First-principles data

3C-SiC, Be-on-Si substitution, -2 charge state, 1 × 10²⁰ defects per cm³, excluding phonon scattering by free carriers | PBEsol (partly with r2SCAN force constants) + T-matrix and Boltzmann transport (remark: the same calculation in r2SCAN missed its lab check on dopants that give free carriers; the defect's scattering is probably a little low; the change in the bonds probably reaches beyond the atoms calculated) | mean phonon-defect scattering rate (2 THz) 0.055 ns⁻¹ | mean phonon-defect scattering rate (3 THz) 0.26 ns⁻¹ | mean phonon-defect scattering rate (4 THz) 0.74 ns⁻¹ | mean phonon-defect scattering rate (6 THz) 4.0 ns⁻¹ | mean phonon-defect scattering rate (8 THz) 25 ns⁻¹ | mean phonon-defect scattering rate (12 THz) 85 ns⁻¹
zinc-blende GaSb (F-43m), Ge on Sb's site, charge -1, no free-carrier scattering, 1e20 defects/cm³ | r2SCAN + T-matrix and Boltzmann transport (remark: this method missed its lab check on dopants that give free carriers; the defect's scattering is probably a little low) | mean phonon-defect scattering rate (0.5 THz) 0.010 ns⁻¹ | mean phonon-defect scattering rate (1 THz) 0.24 ns⁻¹ | mean phonon-defect scattering rate (1.5 THz) 3.8 ns⁻¹ | mean phonon-defect scattering rate (2 THz) 16 ns⁻¹ | mean phonon-defect scattering rate (3 THz) 3.0 ns⁻¹